Computed values

Task: estimate the PET-OMat-S+D3(BJ) (machine-learned potential) result for the point defect Zn(Ga) (next to 4 Sb) in triclinic Ga7P2As2Sb3 (P1) (1 of 14 replaced).
Answer: substitution energy E_sub 0.4 eV

Task: estimate the HSE result for the monoclinic Co3PtPd2(100) surface (C2/m) (16.4 Å slab).
Answer: work function φ 4.4 eV

Task: estimate the r²SCAN+SOC result for the tetragonal Ba2TiSe4(100) surface (I4/mmm) (7.4 Å slab) (remark: doubtful: the cell's symmetry or starting geometry may have kept it from a lower structure).
Answer: electron affinity (EA) 4.1 eV

Q: What does HSE give for the point defect V(N)^{×} (site 4 of 5) in monoclinic Zr8C3N5 (Cm) (48-atom supercell, elemental reference states) (remark: doubtful: it includes the strain energy of another functional's geometry)?
A: The energy of formation is 3.0 eV.

Task: estimate the GGA-PBEsol result for orthorhombic Ca3Cd4 (Immm).
Answer: speed of sound (shear waves, polycrystal) 1.821 km s⁻¹ and θ_D from the mean sound velocity 201.9 K

Task: estimate the LDA result for S substituting for Se in Sc4Sb3Se (Pmm2) (1 in 4).
Answer: D(E) averaged from about 0.4 eV below to about 0.4 eV above E_F 0.410 states/eV per atom

Q: What does LDA give for the monoclinic U2SbAsSe2(010) surface (P2_1/m) (4.0 Å slab)?
A: The computed energy gap is 0.0 eV.

Task: estimate the revTPSS result for the monoclinic MgBe2Se3(010) surface (Cc) (11.5 Å slab) (remark: doubtful: it includes the strain energy of another functional's geometry).
Answer: surface energy 0.5 J m-2

Q: What does mBEEF give for a sheet of VS2 (Cmce) (4 layers) (remark: doubtful)?
A: The electron affinity (EA) is 6.0 eV.

Task: estimate the HSE result for a neutral Ni-on-Ag antisite (site 2 of 2) in NiAg2Al4 (I4mm) (35-atom cell).
Answer: D(E) averaged from about 0.4 eV below to about 0.4 eV above E_F 0.319 states/eV per atom

Q: What does HSE give for the point defect Zn(Cu) in tetragonal La3Cu4Al4 (I-42m) (1 of 12 replaced)?
A: The substitution energy E_sub is -0.1 eV.

Task: estimate the HSE result for the orthorhombic ordered Hg0.2Zn0.8Te(100) surface (Imm2) (8.7 Å slab).
Answer: computed energy gap 2.3 eV

Task: estimate the HSE result for the point defect V(S)^{×} (site 6 of 8) in monoclinic BeCdZn2S4 (Cm) (supercell size: 32 atoms).
Answer: computed widest DOS gap near the Fermi level E_F 2.255 eV and computed electronic gap between occupied and empty levels 2.255 eV

Task: estimate the HSE result for the monoclinic Pd5Te2(100) surface (C2/m) (12.4 Å slab) (remark: doubtful: the cells may differ in a second way, such as a distortion that only some of them made, so their differences needn't come from the stated change).
Answer: work function φ 5.0 eV

Q: What does HSE give for the orthorhombic SrMg5In6(010) surface (Cmmm) (14.2 Å slab)?
A: The computed energy gap is 0.0 eV.

Q: What does HSE give for the point defect Se(Au)^{×} in rhombohedral K3AuSe2 (R-3c) (supercell size: 24 atoms) (remark: doubtful: the run may have ended in a false, metastable or unconverged electronic or spin state)?
A: The computed widest DOS gap near the Fermi level E_F is 2.772 eV, the computed electronic gap between occupied and empty levels is 0.000 eV and the largest atomic spin magnetic moment is 0.285 Bohr magnetons.

Task: estimate the vdW-DF-cx result for the orthorhombic HgZn4S3Se2(100) surface (Imm2) (7.9 Å slab).
Answer: surface energy 0.6 J m-2

Q: What does GGA-PBEsol give for the point defect V(Zr)^{×} (site 2 of 5) in tetragonal Zr12AgAl3 (P4/mmm) (supercell size: 32 atoms)?
A: The D(E) averaged from about 0.4 eV below to about 0.4 eV above E_F is 0.934 states/eV per atom.

Task: estimate the vdW-DF2 result for Mg5RhCu4 (P4/mmm).
Answer: D(E) averaged from about 0.4 eV below to about 0.4 eV above E_F 0.319 states/eV per atom

Task: estimate the PBEsol+DMFT result for the triclinic SrCuO4(001) surface (P-1) (6.1 Å slab).
Answer: largest screened d-shell local moment in the paramagnetic phase 0.019 Bohr magnetons, instantaneous d-shell moment (maximum over sites) 0.817 Bohr magnetons and quasiparticle mass enhancement 1/Z 1.009

Task: estimate the GGA-PBEsol result for B substituting for C in Hf6C (P-31m) (1 in 4).
Answer: substitution energy E_sub 1.4 eV

Q: What does MACE-MPA-0 (machine-learned potential) give for the (0001) surface of Li2NiO2 (P-3m1) (9.9 Å film)?
A: The surface energy is 0.5 J m-2.

Q: What does r²SCAN+D3(BJ) give for the point defect Br(S) (next to 1 Hf, 1 Sn and 1 Zr) in monoclinic HfZrSn2S8 (C2/m) (1 of 32 replaced) (remark: doubtful: it includes the strain energy of another functional's geometry)?
A: The substitution energy E_sub is -0.6 eV.

Q: What does LDA give for Ge substituting for N in KNCO (R3m) (1 in 16) (remark: doubtful: it includes the strain energy of another functional's geometry)?
A: The substitution energy E_sub is 4.7 eV.